Computed values

Q: What does r²SCAN+rVV10 give for the reaction Hf* + 4 F* + CF3COOH(g) → Hf vacancy + HfF3(CF3COO)(g) + HF(g) at a top Hf atom (originally bonded to 6 F; already out on the surface, 6.3 Å from its lattice site) on fluorinated monoclinic HfO2(-111), with 18.3 F per nm² (in a rebuilt form of the surface, 1.31 nm² cell) (remark: this method missed its lab check on which materials etch; the surface has many rebuilt forms, and lower ones may exist; the surface is metastable, as it has a lower form)?
A: The overall reaction energy, normalised to the number of atoms removed is 2.83 eV.

Q: What does RPBE//r²SCAN+rVV10 give for the reaction Zr* + 4 F* + 4 Al(CH3)3(g) → Zr vacancy + Zr(CH3)4(g) + 4 AlF(CH3)2(g) at a top Zr atom (originally bonded to 6 F) on ZrF₄ (amorphous) (1.39 nm² surface cell) (remark: r2SCAN+rVV10 missed its lab check on which materials etch; one site of one small amorphous model)?
A: The overall reaction energy, normalised to the number of atoms removed is 2.87 eV.